Simulation summary

When Cu3GeO4 (Pmn21) is calculated with r²SCAN, the net spin moment is 0.12 μB per atom.

We ran GGA-PBEsol on Al5FeMn4 (P4/mmm) and found that its net spin moment is 0.86 μB per atom.

When IrMn2Sc3Ge3 (Amm2) is calculated with r²SCAN, the net spin moment is 0.76 μB per atom.

We ran HISS on a film, in (0001) orientation, of CoRu4 (about 11 Å thick ({111} on the underlying cubic axes), with Cu for the outermost Ru) (remark: doubtful) and found that its net spin moment is 1.00 μB per atom.

When ZrVTe4 (P2/m) is calculated with HSE06+D3(BJ), the net spin moment is 0.26 μB per atom.

When Mg2FeGa3 (Cmcm) is calculated with optPBE-vdW, the net spin moment is 0.23 μB per atom.

When a film, in (010) orientation, of Pb2FeLiO6 (about 8 Å thick (on the ordered crystal's own axes), with Hf for the outermost Pb) is calculated with BEEF-vdW, the net spin moment is 0.25 μB per atom.

When Cu3NiCo (I4mm) is calculated with r²SCAN, the net spin moment is 0.49 μB per atom.